Computed values

When orthorhombic Ca₂GeS₄ [Pnma] is calculated with r2SCAN+rVV10, the hole mass along the b-axis is 1.0 mₑ, the effective hole mass along the crystallographic c axis is 3.3 mₑ and the effective mass of holes in the a direction is 4.6 mₑ. We ran r²SCAN on tetragonal Pd₄Au₃Ga [I4/mmm] (remark: metallic, and in good metals electrons carry most of the heat) and found that its ratio of bulk to shear moduli (K/G) is 4.18, its longitudinal sound velocity is 3.92 km s⁻¹, its transverse elastic wave velocity v_t is 1.67 km s⁻¹, its mean sound speed is 1.89 km s⁻¹, its T_D is 224 K and its κ_min is 0.64 W m⁻¹ K⁻¹. When triclinic Mg₂In₃Sn₂ [P1̄] is calculated with r²SCAN, the imaginary part of the interband dielectric function at 0.5 eV is 170, the imaginary part of the interband dielectric function at 0.75 eV is 122, the imaginary part of the interband dielectric function at 1 eV is 83, the imaginary part of the interband dielectric function at 1.25 eV is 63, the imaginary part of the interband dielectric function at 1.5 eV is 43 and the imaginary part of the interband dielectric function at 2 eV is 23. When rhombohedral Dy₆SbO₁₂ [R3̄] is calculated with HSE06 (remark: 4f moments left out), the size of the largest magnetic moment inside any oxygen atomic sphere is 0.17 μ_B. We ran r²SCAN on hexagonal Ti₄GeSbN₂ [P6̄m2] and found that its magnitude of e²qQ/h at the Sb site is 280 MHz, its max. NQR freq. (Sb) is 84.1 MHz, its principal component of the electric field gradient at the nitrogen site is -0.34 ×10²¹ V/m², its asymmetry parameter η of the N EFG tensor is 0.00, its magnitude of e²qQ/h at the N site is 0.169 MHz and its max. NQR freq. (N) is 0.127 MHz. When MgZr2In5 [Pbam] is calculated with r²SCAN, the average interband ε₂ between 800 and 2500 nm is 26. We ran r²SCAN on monoclinic NaLi₂Nb₃N₆ [C2/m] and found that its bandgap (r2SCAN, SOC not included) is 1.29 eV. When orthorhombic RhPd₁₄In [Amm2] is calculated with r²SCAN, the formation energy per atom is -0.1 eV atom⁻¹. We ran r²SCAN on La12SnGe5 [Immm] and found that its formation energy per atom is -0.7 eV atom⁻¹. We ran r2SCAN+U on monoclinic TlCeCr₂O₈ [C2/m] and found that its average QTAIM atomic volume of Tl is 30.3 Å3, its average QTAIM atomic volume of Ce is 18.7 Å3, its average QTAIM atomic volume of Cr is 7.4 Å3 and its average QTAIM atomic volume of O is 18.2 Å3. When hexagonal Ti₄InC₂Se [P6̄m2] is calculated with r²SCAN, the N_3d(E_F) of Ti in states/(eV·Ti atom) is 0.45, the N_5s(E_F) of In in states/(eV·In atom) is 0.027, the N_5p(E_F) of In in states/(eV·In atom) is 0.12, the N_2p(E_F) of C in states/(eV·C atom) is 0.020 and the N_4p(E_F) of Se in states/(eV·Se atom) is 0.028. When hexagonal Y₃SnN₂ [P6₃/mmc] is calculated with r²SCAN, the imaginary part of the interband dielectric function at 0.5 eV is 31, the imaginary part of the interband dielectric function at 0.75 eV is 27, the imaginary part of the interband dielectric function at 1 eV is 22, the imaginary part of the interband dielectric function at 1.25 eV is 22, the imaginary part of the interband dielectric function at 1.5 eV is 20 and the imaginary part of the interband dielectric function at 2 eV is 12.